1. complex of one Al impurity and an adjacent vacancy (CN = 4 vacant site) in polar-phase HfO2 with Δμ(O) = −2 eV: r²SCAN (Freysoldt) (remark: Fermi level 2 eV below the conduction edge) defect formation energy 4.34 eV